Within r2SCAN, the Se 3d core level of 3R-NbSe2 [R3m] (reference: 2H-NbSe2, in space group 194) is found to have a core-level binding energy referenced to the Fermi level of 53.29 eV, a XPS binding energy shift of 0.19 eV, an initial-state CLS of 0.12 eV and a screening contribution to the core-level shift of 0.07 eV.
The Cu 2p3/2 core level of orthorhombic Cu2GeSe3 [Imm2] was studied in HSE06, where its core-level binding energy referenced to the Fermi level equals 930.13 eV.
The Ta 4f core level of Ta8CN7 [Fm-3m, No. 225] (reference: tantalum, in space group 229) was studied in r2SCAN, where its core-level binding energy referenced to the Fermi level equals 23.95 eV, its XPS binding energy shift equals 2.35 eV, its initial-state CLS equals 2.51 eV and its screening contribution to the core-level shift equals -0.16 eV.
The Ni 2p core level of tau-boride Hf3Ni20B6 (reference: NiAl, in space group 221) was studied in r2SCAN, where its core-level binding energy referenced to the Fermi level equals 852.65 eV, its XPS binding energy shift equals -0.15 eV, its initial-state CLS equals 0.05 eV and its screening contribution to the core-level shift equals -0.20 eV.
Within r2SCAN, the C 1s core level of Ti7TaC8 [Fm-3m, No. 225] (reference: graphite, in space group 194) is found to have a core-level binding energy referenced to the Fermi level of 281.68 eV, a XPS binding energy shift of -2.72 eV, an initial-state CLS of -1.31 eV and a screening contribution to the core-level shift of -1.41 eV.
Within r2SCAN, the Ta 4f core level of C15 TaCo2 [Fd-3m, No. 227] (reference: tantalum, in space group 229) is found to have a core-level binding energy referenced to the Fermi level of 22.34 eV, a XPS binding energy shift of 0.74 eV, an initial-state CLS of 0.76 eV and a screening contribution to the core-level shift of -0.02 eV.
The Pt 4f core level of MnP-type PtGe [Pnma, No. 62] (reference: platinum, in space group 225) was studied in r2SCAN, where its core-level binding energy referenced to the Fermi level equals 72.43 eV, its XPS binding energy shift equals 1.36 eV, its initial-state CLS equals 0.73 eV and its screening contribution to the core-level shift equals 0.63 eV.
The Zr 3d core level of ZrTe [P-6m2, No. 187] (reference: zirconium, in space group 194) was studied in r2SCAN, where its core-level binding energy referenced to the Fermi level equals 179.79 eV, its XPS binding energy shift equals 0.99 eV, its initial-state CLS equals 1.05 eV and its screening contribution to the core-level shift equals -0.06 eV.
Within r2SCAN, the Zn 2p core level of Ca5Zn2Sn [I4/mcm, No. 140] (reference: zinc, in space group 194) is found to have a core-level binding energy referenced to the Fermi level of 1021.16 eV, a XPS binding energy shift of -0.64 eV, an initial-state CLS of -0.31 eV and a screening contribution to the core-level shift of -0.33 eV.
Within r2SCAN, the Al 2p core level of B2 IrAl [Pm-3m] (reference: aluminium, in space group 225) is found to have a core-level binding energy referenced to the Fermi level of 73.58 eV, a XPS binding energy shift of 0.88 eV, an initial-state CLS of 0.21 eV and a screening contribution to the core-level shift of 0.67 eV.
The Ti 2p core level of TiRu7O16 [Immm, No. 71] (reference: titanium, in space group 194) was studied in r2SCAN, where its core-level binding energy referenced to the Fermi level equals 455.40 eV, its XPS binding energy shift equals 1.60 eV, its initial-state CLS equals 1.44 eV and its screening contribution to the core-level shift equals 0.16 eV.
The Ru 3d core level of Sc2RuIn [P4/mmm, No. 123] (reference: ruthenium, in space group 194) was studied in r2SCAN, where its core-level binding energy referenced to the Fermi level equals 279.29 eV, its XPS binding energy shift equals -0.71 eV, its initial-state CLS equals -0.96 eV and its screening contribution to the core-level shift equals 0.25 eV.
The Si 2p core level of MnP-type IrSi (reference: silicon, in space group 227) was studied in r2SCAN, where its core-level binding energy referenced to the Fermi level equals 99.41 eV, its XPS binding energy shift equals 0.62 eV, its initial-state CLS equals 0.71 eV and its screening contribution to the core-level shift equals -0.10 eV.
Within HSE06, the Rh 3d5/2 core level of Cr3Si-type Nb3Rh is found to have a core-level binding energy referenced to the Fermi level of 305.79 eV.
Within HSE06, the O 1s core level of Sc6Cu2O [P21/c, No. 14] is found to have a core-level binding energy referenced to the Fermi level of 531.10 eV.
Within r2SCAN, the Sc 2p core level of ScAu3 [Pmmn, No. 59] (reference: scandium, in space group 194) is found to have a core-level binding energy referenced to the Fermi level of 399.26 eV, a XPS binding energy shift of 0.96 eV, an initial-state CLS of 0.82 eV and a screening contribution to the core-level shift of 0.14 eV.
The N 1s core level of Ta4C3N [Pm-3m, No. 221] was studied in HSE06, where its core-level binding energy referenced to the Fermi level equals 397.76 eV.
Within r2SCAN, the Bi 4f core level of LaBi3 [I4/mmm, No. 139] (reference: bismuth, in space group 166) is found to have a core-level binding energy referenced to the Fermi level of 156.49 eV, a XPS binding energy shift of -0.51 eV, an initial-state CLS of -0.12 eV and a screening contribution to the core-level shift of -0.38 eV.
Within r2SCAN, the N 1s core level of Ta4N5 [I4/m, No. 87] (reference: TiN, in space group 225) is found to have a core-level binding energy referenced to the Fermi level of 397.50 eV, a XPS binding energy shift of 0.33 eV, an initial-state CLS of 0.24 eV and a screening contribution to the core-level shift of 0.09 eV.
The Mn 2p core level of MnPt [P4/mmm, No. 123] (reference: ferromagnetic MnP, in space group 62) was studied in r2SCAN, where its core-level binding energy referenced to the Fermi level equals 639.46 eV, its XPS binding energy shift equals 0.76 eV, its initial-state CLS equals 0.12 eV and its screening contribution to the core-level shift equals 0.63 eV.
Within r2SCAN, the Rh 3d core level of LaRh4O8 [R-3m, No. 166] (reference: rhodium, in space group 225) is found to have a core-level binding energy referenced to the Fermi level of 308.12 eV, a XPS binding energy shift of 0.92 eV, an initial-state CLS of 0.15 eV and a screening contribution to the core-level shift of 0.76 eV.
Within r2SCAN, the Si 2p core level of ThSi2-type YSi2 [I41/amd, No. 141] (reference: silicon, in space group 227) is found to have a core-level binding energy referenced to the Fermi level of 99.06 eV, a XPS binding energy shift of 0.27 eV, an initial-state CLS of 0.82 eV and a screening contribution to the core-level shift of -0.55 eV.
Within r2SCAN, the C 1s core level of Np2C3 [I-43d] (reference: graphite, in space group 194) is found to have a core-level binding energy referenced to the Fermi level of 282.49 eV, a XPS binding energy shift of -1.91 eV, an initial-state CLS of -0.62 eV and a screening contribution to the core-level shift of -1.29 eV.
Within r2SCAN, the Pd 3d core level of Pd4Pt5Cu2 [C2/m, No. 12] (reference: palladium, in space group 225) is found to have a core-level binding energy referenced to the Fermi level of 335.41 eV, a XPS binding energy shift of 0.33 eV, an initial-state CLS of 0.15 eV and a screening contribution to the core-level shift of 0.18 eV.
Within r2SCAN, the Ni 2p core level of NbNiGe [Pnma, No. 62] (reference: NiAl, in space group 221) is found to have a core-level binding energy referenced to the Fermi level of 852.66 eV, a XPS binding energy shift of -0.14 eV, an initial-state CLS of 0.03 eV and a screening contribution to the core-level shift of -0.17 eV.
The Mo 3d5/2 core level of Chevrel-phase YMo6S8 was studied in HSE06, where its core-level binding energy referenced to the Fermi level equals 226.20 eV.
The Ni 2p core level of Ni4GeSi3 [P21/m, No. 11] (reference: NiAl, in space group 221) was studied in r2SCAN, where its core-level binding energy referenced to the Fermi level equals 853.47 eV, its XPS binding energy shift equals 0.67 eV, its initial-state CLS equals 0.65 eV and its screening contribution to the core-level shift equals 0.03 eV.
The Y 3d core level of YRh2Si2 [I4/mmm] (reference: yttrium, in space group 194) was studied in r2SCAN, where its core-level binding energy referenced to the Fermi level equals 156.09 eV, its XPS binding energy shift equals 0.29 eV, its initial-state CLS equals -0.06 eV and its screening contribution to the core-level shift equals 0.35 eV.
The Nb 3d core level of η-phase (Nb3Ni2Si) (reference: niobium, in space group 229) was studied in r2SCAN, where its core-level binding energy referenced to the Fermi level equals 202.94 eV, its XPS binding energy shift equals 0.64 eV, its initial-state CLS equals 0.69 eV and its screening contribution to the core-level shift equals -0.04 eV.
Within r2SCAN, the Y 3d core level of Y4C2Sb [Cmcm, No. 63] (reference: yttrium, in space group 194) is found to have a core-level binding energy referenced to the Fermi level of 155.70 eV, a XPS binding energy shift of -0.10 eV, an initial-state CLS of -0.63 eV and a screening contribution to the core-level shift of 0.54 eV.
The O 1s core level of Zr3O2 [R-3c, No. 167] was studied in HSE06, where its core-level binding energy referenced to the Fermi level equals 531.32 eV.
Within HSE06, the Al 2p3/2 core level of AlB2 [P6/mmm, No. 191] is found to have a core-level binding energy referenced to the Fermi level of 74.22 eV.